Crystal, Symmetry, Case, Functional, Remark, Result
clean Si(001)-(2×1) terraces separated by rebonded SB steps, -, "reaction Ge2H6(g) → Ge2H5* + H* (dissociative adsorption) at the two atoms of the upper terrace's last dimer (bare Si and bare Si), cell cross-section 4.73 nm² parallel to the surface", transition-state theory on rev-vdW-DF2//r2SCAN+rVV10, "r2SCAN+rVV10 missed its lab check on barriers; the steps were kept buckled, though a level form with spins is lower in some methods", log10 of the rate constant in s⁻¹ from the adsorbed state at 800 °C 9.9; log10 of the rate constant in s⁻¹ from the adsorbed state at 1000 °C 10.2
OH-terminated α-cristobalite SiO₂(101) with 4.9 single Si-OH groups per nm², -, "band of the Mo-O stretch of OH bonded to Mo (mixed with the torsion of OH bonded to Mo; 2 modes per cell) at the reacting site after the step O-MoOCl3* + H2O → O-MoOCl2(OH)* + HCl (earlier: MoOCl4 binds at O-H and loses Cl as HCl), cell covering 1.6 square nanometres", r2SCAN+rVV10, "the product may have lower forms; less sure, as it couples to atoms that were held", fraction of the band's vibrational character from the assigned motion 46 %
corundum (Al₂O₃), -, "scandium replacing aluminum (Sc_Al), charge +1, spin 1/2, about C1 symmetry, nucleus: Sc with 6 O at 1.98 to 2.12 Å, part of the defect, 4.29 Å from the atom with the most spin", r2SCAN on HSE06 geometries, -, local spin population from Voronoi analysis 0.001 electrons
tetragonal TiAl, "P4/mmm, #123", "L1₀ lattice, sheared in the [11̄0] direction on the (110) plane, remaining stresses relaxed", r2SCAN, "run without spin, though a magnetic state lies lower at the highest stress", volumetric strain at a shear strain of 21% 0.3 %; volumetric strain at a shear strain of 22.5% 0.3 %; volumetric strain at a shear strain of 24.5% 0.4 %; volumetric strain at a shear strain of 28% 0.5 %
"WO₂Cl₂* → WO₂Cl* + Cl* on O-precovered, Si-terminated tetragonal WSi₂(112) (12.9 O/nm²)", -, 1.24 nm² of surface per periodic cell, harmonic transition-state theory on optB88-vdW//rev-vdW-DF2, "the same calculation in rev-vdW-DF2 missed its lab check on clean surfaces' barriers; the surface itself rearranges; the layer rearranges into a higher form than its reference, and a lower one may exist; may include a further rebuilding of the surface", "log10 of the reverse rate constant in s⁻¹ at 300 °C, per site at unit coverages -3.1"
β-Si3N4(0001) with 6.0 F and 6.0 NH per nm², -, "band of the antisymmetric Si-N stretch of NH bonded to two Si (mixed with the bend of NH bonded to two Si; Si-F stretch of F bonded to Si; 9 modes per cell), 1.5 nm² cell", r2SCAN+rVV10, such values missed their lab check in r2SCAN+rVV10, position of the band's lowest-lying mode in the harmonic approximation 956 cm⁻¹; maximum harmonic wavenumber among the band's modes 973 cm⁻¹; harmonic vibrational frequency for an electric field normal to the surface 956 cm⁻¹; harmonic vibrational wavenumber for polarisation in the surface plane 962 cm⁻¹
reaction Al(N(CH3)2)2(CH3)* → Al(N(CH3)2)(CH3)* + N(CH3)2* on Al-terminated D023-ZrAl3(110), -, -, r2SCAN+rVV10//rev-vdW-DF2, the same calculation in rev-vdW-DF2 missed its lab check, "ETS − EIS, with the adsorbed reactant as initial state 0.64 eV; apparent activation energy relative to the gas-phase reactant -2.38 eV"
SiO₂/4H-SiC(11̄00), -, O atom (bonded to 2 Si at 1.61 to 1.62 Å with an angle of 146°; 5.2 Å from the defect's centre; 6.0 Å into the amorphous SiO2 from the other interface) at an O vacancy (charge 0; 4.6 Å into the amorphous SiO2 from the interface) in a stack, HSE06 ΔSCF, atoms' shifts narrowly missed their lab check; one small model of the interface, O 1s XPS peak shift toward higher binding energy from the average position inside the amorphous SiO₂ before the defect is introduced 0.01 eV